First-principles data

crystal & system & method & remark & energy relative to the polar Pca21 phase [meV per formula unit] \\
\hline
Ba-Ta co-doped m-HfO2 (P21/c), 6.25 cat% Ba and 12.5 cat% Ta & zero pressure, one Hf26Ta4Ba2O64 SQS & HSE06 on r²SCAN+rVV10 geometries & not checked against measurements & -86.9 \\